Computed values

- KTlAu$_2$Te$_2$ (space group P-3m1), (11-20) facet, 11.6 Å thick: HSE06 hybrid DFT computed lowest direct band-gap energy E$_{dir}$ 1.412 eV
- La6CO5 (space group C2/m): MACE-MPA-0 (machine-learned potential) Hill-averaged shear modulus G$_H$ 57.65 GPa, aggregate Young's modulus Y (VRH) 149.3 GPa, polycrystalline Poisson's ratio ν (Hill average) 0.295, polycrystalline longitudinal sound velocity 5.173 km s⁻¹, S-wave velocity of the polycrystalline material 2.791 km s⁻¹, elastic Debye temperature θ$_D$ 358.6 K
- Cd2Zn2S3Se (space group R3m), Sb substituting for Cd (site 1 of 2), 1 in 8: AM05 (remark: doubtful: it includes the strain energy of another functional's geometry) energy of substitution 2.87 eV
- MgCd$_2$Se$_3$ (space group P-3m1), (10-10) facet, 10.3 Å thick: HSE06 hybrid DFT IP 5.37 eV
- Ca$_4$MgGa$_3$ (space group P4/mmm), Ge substitutional on Ga (site 1 of 3), substituted fraction x = 1/12: DFT (PBEsol) energy of substitution -0.35 eV
- ordered Ta$_{0.5}$Nb$_{0.5}$WCo$_6$ (space group Pmm2), neutral W vacancy (site 2 of 2), supercell size: 32 atoms: r²SCAN+rVV10 electronic DOS in a window of about ±0.4 eV centered on the Fermi energy 0.735 states/eV per atom, degree of spin polarisation around E$_F$ -47.82 %, net μ$_{spin}$ per cell 17.62 μ_B, maximum spin magnetic moment on a single atom 1.409 μ_B
- TiNbSi$_4$ (space group C2/m), (1 1 0) facet, 10.2 Å thick: r²SCAN+D3(BJ) computed E$_{gap}$ 0.00 eV
- ordered ZnS$_{0.5}$Te$_{0.5}$ (space group Cm): r²SCAN0 computed largest energy gap near the Fermi level 2.166 eV, computed gap between the highest occupied and lowest unoccupied levels 2.166 eV; vs experiment: ZnS0.5Te0.5 (alloy): band gap 2.36 eV
- NaRhSe$_2$ (space group R-3m), neutral Rh antisite on the Se site, supercell size: 28 atoms: vdW-DF2 net μ$_{spin}$ per cell 0.999 μ_B, maximum spin magnetic moment on a single atom 0.613 μ_B
- Cs$_3$K$_2$RbS$_6$ (space group Imm2): optB88-vdW (remark: doubtful: it includes the strain energy of another functional's geometry) excess enthalpy over a mechanical mixture of Imm2 CsRbS$_2$ and Imm2 CsKS$_2$ -0.335 meV atom⁻¹
- SrNiIn$_4$ (space group Cmcm), (1 1 0) facet, 8.6 Å thick: r²SCAN+rVV10 E$_{surf}$ 1.03 J m⁻²
- IrAg$_2$Zn$_8$ (space group Immm), (0 0 1) facet, 17.0 Å thick: DFT (PBEsol) electronic DOS in a window of about ±0.2 eV centered on the Fermi energy 0.319 states/eV per atom
- BaYAgS$_2$Se (space group Cmcm), As substitutional on Se, substituted fraction x = 1/6: M05 (remark: doubtful) net μ$_{spin}$ per cell 1 μ_B, maximum spin magnetic moment on a single atom 0.257 μ_B
- MgMnF$_4$ (space group C2/c), (0 0 1) facet, 7.3 Å thick: HISS (remark: doubtful: it includes the strain energy of another functional's geometry) E$_{surf}$ 0.58 J m⁻²
- Ca$_6$FeN$_5$ (space group P6$_3$/mcm): r2SCAN meta-GGA (remark: doubtful: the cells may differ in a second way, such as a distortion that only some of them made, so their differences needn't come from the stated change) electronic DOS in a window of about ±0.4 eV centered on the Fermi energy 0.197 states/eV per atom
- ZnIn$_2$SiO$_6$ (space group R-3), Fe substitutional on Si, substituted fraction x = 1/4: HSE06 hybrid DFT (remark: doubtful: it includes the strain energy of another functional's geometry) energy of substitution 5.22 eV